Simulation summary

* monoclinic-phase HfO2(001) capacitor with TaN(001) electrodes, Ta atom (bonded to 2 O at 2.07 to 2.11 Å, 4 N at 2.12 to 2.52 Å and 1 Ta at 2.78 Å; bonded to the added O; in the electrode's outer plane) at O on N's site (in the electrode's outer plane) in a stack: r2SCAN ΔSCF (remark: atoms' shifts narrowly missed their lab check; one small model of the interface; the stack has a lower, rebuilt form) Ta 4f binding energy shift with respect to the same atom without the defect 0.11 eV